Computed values

Compound & Space group & Method & Remark & Result \\
\hline
monoclinic Ba$_6$MgAu$_3$ & P2$_1$/m & r2SCAN & - & mean Bader charge (Ba) 0.94 e; mean Bader charge (Mg) -0.82 e; mean Bader charge (Au) -1.60 e \\
WMoTeSe3 & P-6m2 & r²SCAN+rVV10 & - & bulk over shear modulus 1.38; longitudinal sound speed 3.41 km/s; transverse sound speed 2.07 km/s; mean sound speed 2.29 km/s; Debye temperature 244 K; minimum lattice thermal conductivity 0.54 W/(m K) \\
LiC5H3O4N2·H2O & P1 & r²SCAN+rVV10 & - & electron mass (at 7° from b) 1.1 m_e; electron mass (at 21° from [101]) 13 m_e; electron mass (at 7° from [10−1]) 18 m_e \\
tetragonal CoSb$_2$O$_4$ & P4$_2$/m & r²SCAN+U & - & electron density of states mass 2.1 m_e; effective density of conduction states at 300 K 7.7e+19 per cm³; distance to the next conduction band of its spin 0.15 eV; hole mass 7.4 m_e; hole density of states mass 10 m_e; effective density of valence states at 300 K 8.1e+20 per cm³ \\
RbPb2NpCl8 & Pmmm & r²SCAN+rVV10 & - & sizes of spin moments (with spin-orbit coupling, Np) 3.62 μB; net spin moment (with spin-orbit coupling) 3.88 μB per formula unit \\
orthorhombic LaFe$_2$In & Pmma & r2SCAN & - & shear modulus 23.7 GPa; Young's modulus 63.7 GPa; Poisson ratio 0.34; density 7.32 g/cm³; hydrostatic bulk modulus 65.9 GPa; universal anisotropy index 9.6 \\
monoclinic La$_2$TcO$_6$ & P2$_1$/c & r²SCAN shifted to the HSE06 gap & - & calculated onset above band gap 0.18 eV; onset of direct absorption at 10 per μm 1.71 eV; direct absorption at 589 nm 4.5 per μm; efficiency of an ideal solar cell 0.5 μm thick by direct absorption 18.0 % \\
orthorhombic Hf$_6$Ru$_5$Ir & Immm & r2SCAN & - & reflectance (450 nm) 44 %; reflectance (550 nm) 47 %; reflectance (633 nm) 51 %; reflectance (650 nm) 52 % \\
tetragonal Ti$_4$CrAu$_3$ & P4/mmm & r2SCAN & metallic, and in good metals electrons carry most of the heat & bulk over shear modulus 2.46; longitudinal sound speed 4.43 km/s; transverse sound speed 2.28 km/s; mean sound speed 2.55 km/s; Debye temperature 299 K; minimum lattice thermal conductivity 0.78 W/(m K) \\
orthorhombic Pr$_2$Ga & Pnma & r2SCAN & - & states at the Fermi level 0.88 per eV per atom \\
Sc3CuGa2 & P4/mmm & r2SCAN & - & nearest neighbours (Sc–Cu) 2.80 Å; nearest neighbours (Sc–Ga) 2.89 Å \\
tetragonal Ba$_2$PdPt$_4$In$_3$ & P-4m2 & r2SCAN & - & electrons per atom (filled shells, In 5s) 1.4; band centre from the Fermi level (filled shells, In 5s) -5.81 eV; electrons per atom (filled shells, In 5p) 2.1; band centre from the Fermi level (filled shells, In 5p) -3.08 eV \\